Simulation summary

When InBSb₂ in R3m is calculated with LAK, the average DOS within approximately ±0.2 eV of the Fermi level is 0.126 states/eV per atom.

When Cu₄ScY₃ in Im-3m is calculated with r2SCAN+SOC, the average DOS within approximately ±0.2 eV of the Fermi level is 0.608 states/eV per atom.